{"compound": "(111)-oriented δ-Cr surface", "system": "top layer half a plane of Cr, then Cr", "method": "r2SCAN meta-GGA", "work function [eV]": 4.26, "experimental value": "Cr (phase not stated): work function = 4.5 eV (thermionic)"}
{"compound": "(100)-oriented Ta2SrBaO7 surface", "space_group": "Immm", "system": "top layer Ta2SrBaO7, then Ta2SrBaO7", "method": "r2SCAN meta-GGA", "surface relaxation Δz of the outer Ba atoms (relative to the slab center, outward positive) [Å]": 0.18, "surface relaxation Δz of the outer Sr atoms (relative to the slab center, outward positive) [Å]": -0.09, "surface relaxation Δz of the outer Ta atoms (relative to the slab center, outward positive) [Å]": -0.12}
{"compound": "BaZnCO3F2", "space_group": "P6_3/m", "system": "N_O defect", "method": "HSE06 hybrid DFT", "(0/-) CTL above the VBM [eV]": 2.72, "(0/-) CTL below the CBM [eV]": 4.43}
{"compound": "(100)-oriented V3SiC surface", "space_group": "Pnma", "system": "top layer V (out of VC), then V, C (out of VC) and Si", "method": "r2SCAN meta-GGA", "surface energy σ [J/m²]": 3.45}
{"compound": "15R-ZnS", "system": "P_S defect, site at 0 0 0.32, multiplicity 3, Wyckoff letter a", "method": "r²SCAN with HSE06 band edges", "remark": "further charges may be stable", "no. of unpaired e⁻ (charge 0)": 1, "no. of unpaired e⁻ (charge -1)": 0.00}
{"compound": "calcite-type InBO3", "space_group": "R-3c", "system": "(10-17) surface, ending in half a plane of InO2 over BO", "method": "r2SCAN meta-GGA", "surface energy σ [J/m²]": 1.20}
{"compound": "InGaZnO4", "space_group": "P2/m", "system": "N on O's site next to a vacancy of In, an ordered alloy", "method": "HSE06 hybrid DFT", "remark": "N_O–v_In(+4) may not be converged; shallow levels aren't counted", "upper limit of the stable charge-state range [e]": 4}
{"compound": "(001)-oriented Bi2Pd4Zr3Sb2 surface", "space_group": "I-42m", "system": "top layer half a plane of ZrBi2, then 2 Pd, from the bulk band edges", "method": "HSE06 hybrid DFT", "VBM depth below vacuum [eV]": 4.33}
{"compound": "MgGeN2", "space_group": "I-42d", "system": "O on N's site, in equilibrium with the phases into which the crystal would decompose", "method": "r²SCAN with HSE06 band edges", "remark": "further charges may be stable", "ΔH_f (E_F = E_VBM + E_g/2) [eV]": 1.36}
{"compound": "(100)-oriented Mg3PdO8B2 surface", "space_group": "C2/m", "system": "top layer O, then Mg, O and B, from the bulk band edges", "method": "HSE06 hybrid DFT", "VBM depth below vacuum [eV]": 7.59}
{"compound": "double perovskite MoMgSr2O6", "space_group": "I4/m", "system": "Mg_Mo defect, in the growth limit that most favours this defect", "method": "r²SCAN with HSE06 band edges", "remark": "further charges may be stable", "ΔH_f (E_F = E_VBM + E_g/2) [eV]": 4.50}
{"compound": "Ga3AlN4", "space_group": "Pm", "system": "interstitial N, in the growth that favours it most", "method": "r²SCAN with HSE06 band edges", "remark": "further charges may be stable", "ΔH_f (E_F = E_VBM + E_g/2) [eV]": 5.45}